Calculated properties

PET-MAD-S 1.6 (machine-learned potential) predicts that lanthanum niobium selenide (LaNbSe4) in I4_1/a (-3% (001) biaxial strain, out-of-plane dimension fixed) has an energy relative to the unstrained structure of 21.46 meV atom⁻¹ and an average in-plane stress (σxx + σyy)/2 (tensile > 0) of -4.298 GPa.